| formula | system | theory | remark | log10 of net reaction events per site per second at 150 °C, disregarding competing reactions | log10 of net reaction events per site per second at 250 °C, disregarding competing reactions | log10 of net reaction events per site per second at 350 °C, disregarding competing reactions | log10 of net reaction events per site per second at 450 °C, disregarding competing reactions |
|---|---|---|---|---|---|---|---|
| amorphous SiO2 with 4.1 OH per nm², carrying the product of Ru(chd)(CO)3 → Ru(chd)(CO)2* + CO | reaction Ru(chd)(CO)2* + H2 → RuH(CO)2(chd·H)*, 1.45 nm² cell, gas at 10 Pa | transition-state theory on rev-vdW-DF2//r²SCAN+rVV10 | not checked against measurements; one patch of a glass that a learned potential made; the precursor's own reaction is doubtful; the product can fall back, so it assumes a further step that takes 1 s; the slab has a lower form; with estimated vibrations | -14.9 | -12.2 | -12.0 | -12.0 |